Simulation summary

Crystal; Space group; System; Theory; Remark; Specific surface energy [J/m2]
rhombohedral BaSrNCl(11-20) surface; R3m, #160; 15.7 Å thick layer; r²SCAN; -; 0.6
tetragonal intermetallic MgRu2Sn2(100) surface; P4/mbm, #127; 7.4 Å thick layer; MACE-MPA-0 (machine-learned potential); -; 1.4
orthorhombic MgH2OCl2(001) surface; Pnma, #62; 11.3 Å thick layer; PBEsol; -; 0.9
trigonal Ta2C (tantalum hemicarbide); P-31m, #162; (10-10) face, 10.9 Å thick layer; PET-MAD-S 1.6 (machine-learned potential); -; 3.7
tetragonal intermetallic RhPt2Al3(110) surface; P4/mmm, #123; 8.2 Å thick layer; optB88-vdW; doubtful: it includes the strain energy of another functional's geometry; 1.5
InAl3PAs3; P3m1; (11-20) surface, 6.1 Å film; N12; doubtful: it includes the strain energy of another functional's geometry; 0.6
tetragonal intermetallic La3AuZn2(110) surface; P4/mmm, #123; 10.5 Å thick layer; PBEsol; -; 0.9
tetragonal zirconium titanium vanadium nitride (ZrTi2V2N5); I4/mmm, #139; (110) face, 8.5 Å thick layer; r2SCAN+rVV10; -; 1.5
cubic intermetallic WCr(110) surface; Pm-3m, #221; 6.4 Å thick layer; r²SCAN; -; 3.6
tetragonal intermetallic AgSnBi(100) surface; I4mm, #107; 8.4 Å thick layer; PET-OMAD-S (machine-learned potential); -; 0.5
La2ZnPtO6; R-3; (11-20) surface, 11.4 Å film; r²SCAN; -; 1.3
tetragonal intermetallic CoNi2Cu(100) surface; I4/mmm, #139; 7.0 Å thick layer; SevenNet-l3i5 (machine-learned potential); -; 2.1